First-principles data

Within LAK on r2SCAN geometries, a Zn atom (bonded to 4 O; 1.97 Å from the defect) at an O vacancy (charge +2; the missing O was bonded to 1 In, 1 Ga and 1 Zn; nearest metals Zn at 2.0 Å, In at 2.3 Å, Ga at 2.9 Å, Zn at 3.2 Å and Ga at 3.3 Å) in amorphous InGaZnO4 of low density (4.75 g/cm³) (remark: such values missed their lab check; a learned potential made the glass) is found to have a C_Q(⁶⁷Zn) of 26.8 MHz.